Simulation summary

Q: What does rev-vdW-DF2 give for the reaction Pt(CH3)3(Cp)* → Pt(CH3)2(Cp)* + CH3* on Pt(111)?
A: The stretched Pt-C bond length in the TS geometry (bond breaking) is 3.42 Å, the modulus of the imaginary harmonic frequency of the transition structure on a rigid slab is 45 cm-1, the net Bader charge on the adsorbate in the activated complex is 0.27 e and the ZPE correction to the forward barrier is -0.15 eV.